DFT results

tetragonal ZrAg4S4 in I-42m, tetragonal; r2SCAN, on the structure from HSEsol, of the electrons alone, at long wavelengths; r2SCAN refractive index: 2.525; birefringence Δn (r2SCAN): 0.079
tetragonal BeLi2P4O12 in P-421c, tetragonal; r2SCAN, on the structure from HSE06, of the electrons alone, at long wavelengths; r2SCAN refractive index: 1.543; birefringence Δn (r2SCAN): 0.010
orthorhombic ScYS3 in Pnma, orthorhombic; r2SCAN, on the structure from HSE06, of the electrons alone, at long wavelengths; r2SCAN refractive index: 2.687; birefringence Δn (r2SCAN): 0.081
SrY2S4 in Pnma; r2SCAN, on the structure from r2SCANh, of the electrons alone, at long wavelengths; r2SCAN refractive index: 2.336; birefringence Δn (r2SCAN): 0.070
Pt3BrCl5 in P1; r2SCAN, on the structure from r2SCAN+rVV10, of the electrons alone; r2SCAN refractive index: 2.344; birefringence Δn (r2SCAN): 0.576
orthorhombic BiLaS3 in Pnma, orthorhombic; r2SCAN, on the structure from HSE06+D3, of the electrons alone, at long wavelengths; r2SCAN refractive index: 3.112; birefringence Δn (r2SCAN): 0.137
triclinic S4P2F12 in P-1, triclinic; r2SCAN, on the structure from r2SCAN+D4, of the electrons alone; r2SCAN refractive index: 1.606; birefringence Δn (r2SCAN): 0.239
cubic Al2BeS4 in Fd-3m, cubic; r2SCAN, on the structure from r2SCAN+rVV10, of the electrons alone, at long wavelengths; r2SCAN refractive index: 2.385; birefringence Δn (r2SCAN): 0.000
triclinic SbAsClF7 in P-1, triclinic; r2SCAN, on the structure from r2SCAN+D4, of the electrons alone; r2SCAN refractive index: 1.508; birefringence Δn (r2SCAN): 0.110
orthorhombic Cu2SiSe3 in Cmc21, orthorhombic; r2SCAN, on the structure from HSEsol, of the electrons alone, at long wavelengths; r2SCAN refractive index: 3.055; birefringence Δn (r2SCAN): 0.199
cubic HfRaO3 in Pm-3m, cubic; r2SCAN, on the structure from r2SCAN, of the electrons alone; r2SCAN refractive index: 2.098; birefringence Δn (r2SCAN): 0.000
monoclinic AgLu17Sr6O32 in Pm, monoclinic; r2SCAN, on the structure from HSE06, of the electrons alone, at long wavelengths; r2SCAN refractive index: 2.018; birefringence Δn (r2SCAN): 0.056
tetragonal CdNa2GeSe4 in I-4, tetragonal; r2SCAN, on the structure from HSEsol, of the electrons alone, at long wavelengths; r2SCAN refractive index: 2.200; birefringence Δn (r2SCAN): 0.029
orthorhombic AuLiCs2S2 in Cccm, orthorhombic; r2SCAN, on the structure from r2SCAN+rVV10, of the electrons alone; r2SCAN refractive index: 2.017; birefringence Δn (r2SCAN): 0.352
cubic cadmium indium sulfide in Fd-3m, cubic; r2SCAN, on the structure from HSE06, of the electrons alone, at long wavelengths; r2SCAN refractive index: 2.521; birefringence Δn (r2SCAN): 0.000; vs measured: refractive index = 2.55
orthorhombic HfCuNaS3 in Cmcm, orthorhombic; r2SCAN, on the structure from HSEsol, of the electrons alone, at long wavelengths; r2SCAN refractive index: 2.685; birefringence Δn (r2SCAN): 0.701